{"formula": "Cu4MgY", "sg": "F-43m, cubic", "xc": "r²SCAN", "interband part of Im ε(ω) at a photon energy of 0.5 eV": 86, "interband part of Im ε(ω) at a photon energy of 0.75 eV": 65, "interband part of Im ε(ω) at a photon energy of 1 eV": 40, "interband part of Im ε(ω) at a photon energy of 1.25 eV": 42, "interband part of Im ε(ω) at a photon energy of 1.5 eV": 31, "interband part of Im ε(ω) at a photon energy of 2 eV": 13}